Crystal, System, Functional, Remark, "Defect-induced Si 2p BE shift without final-state effects (one atom 4.2 Å from the defect center, higher signed value of the 2 site types there) [eV]", Mean initial-state Si 2p core-level shift (CLS) in binding energy due to the defect for 2 atoms at 4.3 Å from its centre [eV], "Initial-state Si 2p binding energy shift due to the defect, for a single atom 4.5 Å from the defect centre [eV]", "Defect-induced ΔE_B(O 1s) (initial state, one atom 5.3 Å from the defect center, 3rd highest of 3 distinct values there) [eV]", "Defect-induced O 1s core-level binding energy shift (initial-state approximation, single atom at 5.3 Å from the defect centre, 2nd highest in value of 3 groups there) [eV]", "Change in O 1s binding energy on introducing the defect (initial-state model, single-atom value, highest among 3 kinds of site 5.3 Å from the defect centre) [eV]"
Si(001)–SiO2 interface model 3, "regular Si-Si bond with added F (charge +1; 0.6 Å into the Si from the interface; nearest its centre are Si at 0.6 Å, O at 1.3 Å and O at 1.9 Å) in a stack", PBEsol on HSE06 geometries, "atoms' shifts narrowly missed their lab check; one small model of the interface; the passivant doesn't stay bonded at the defect; the named bond stays whole, and another breaks", 0.65, 0.27, 0.27, 0.25, 0.37, 0.51